Computed values

formula	space group	functional	remark	highest zone-center phonon [cm-1]
Li<sub>6</sub>YLuAs<sub>4</sub>	#12	GGA-PBEsol	without LO-TO splitting	471
W	#191	GFN1-xTB (tight binding)	without LO-TO splitting	200